First-principles data

HgBi₂ in No. 164, (10-10) face, slab thickness = 15.6 Å
functional: HISS+SOC
electron work function: 4.15 eV

CoNi₂Al₄ in No. 166, (0001) face, slab thickness = 19.4 Å
functional: HSE06
electron work function: 4.34 eV

W in Pm-3n, Ta substituting for W (12-fold site), 1 in 32
functional: r²SCAN
remark: doubtful: it includes the strain energy of another functional's geometry
substitutional energy: 0.11 eV

YRhH₆ in No. 166, Sr-on-Y substitution, 1 in every 8 substituted
functional: PBEsol
substitutional energy: 1.64 eV

BaCu₂GaSe₄ in No. 121
functional: r²SCAN
density of states within about 0.4 eV of the Fermi energy: 0.389 states/eV per atom

bismuth orthoniobate (BiNbO₄) in No. 88
functional: r²SCAN
formation energy: -2.28 eV per atom

YPt5Pd2 in Pbam, Zn substituting for Pd, 1 in 8
functional: r2SCAN-L
density of states within about 0.4 eV of the Fermi energy: 0.914 states/eV per atom

TiV₅Mn₄ in No. 123
functional: PET-OMat-S (machine-learned potential)
C44: 81.94 GPa
Poisson's ratio (Voigt–Reuss–Hill average): 0.296
longitudinal sound velocity vl (polycrystalline): 6.820 km s⁻¹
vt (polycrystal): 3.674 km s⁻¹
Debye temperature from elastic constants: 526.3 K